DFT results

orthorhombic WGe2SiO8 (space group Immm, no. 71), neutral silicon antisite on the germanium site, 24-atom cell
functional: PBE
DOS near E_F (about ±0.4 eV): 0.231 states/eV per atom

orthorhombic WSnS2Te2 (110) (space group Imm2, no. 44), 10.7 Å film
functional: PET-MAD-S 1.6 (machine-learned potential)
surface energy per unit area: 0.32 J m-2